1. TiNi5As (No. 123), neutral As on the Ni site (AsNi) (10-fold site), 28 atoms per supercell: DFT (PBEsol) N(E) within ~0.4 eV of EF 0.614 states/eV per atom
2. Ti10Ga6C (No. 162): AM05 N(E) within ~0.4 eV of EF 0.928 states/eV per atom
3. K2PdNiH6 (P-3m1), Al substituting for Ni, 1 in 6: r2SCAN+rVV10 N(E) within ~0.4 eV of EF 0.119 states/eV per atom, spin polarization near EF -13.31 %
4. CaMg6La (No. 187), neutral Mg on the La site (MgLa), 48 atoms per supercell: r2SCAN-L N(E) within ~0.4 eV of EF 0.703 states/eV per atom
5. TiNi4Au (No. 216), neutral Ni monovacancy (VNi), 24 atoms per supercell: r2SCAN-L N(E) within ~0.4 eV of EF 0.874 states/eV per atom
6. D019 WCo3 (No. 194), Nb atom occupying a W lattice site (NbW), 1 out of 6: BLYP N(E) within ~0.4 eV of EF 0.850 states/eV per atom, spin polarization near EF -5.87 %, cell spin magnetic moment 5.537 μ_B, largest atomic spin magnetic moment 0.385 μ_B
7. TaNbSn4 (I422): DFT (PBEsol) N(E) within ~0.4 eV of EF 0.584 states/eV per atom, ΔH_mix relative to TaSn2 (I4/mcm) and NbSn2 (I4/mcm) -1.269 meV atom⁻¹
8. Heusler MnFe2Si, Be atom occupying a Fe lattice site (BeFe), 6.25% Be substitution: DFT (PBEsol) N(E) within ~0.4 eV of EF 0.775 states/eV per atom, cell spin magnetic moment 24 μ_B, largest atomic spin magnetic moment 2.437 μ_B